DFT results

Crystal & Symmetry & Method & Formation energy from the elements [eV atom⁻¹] \\
\hline
TaGa intermetallic & Cmcm & MACE-MPA-0 (machine-learned potential) & -0.20 \\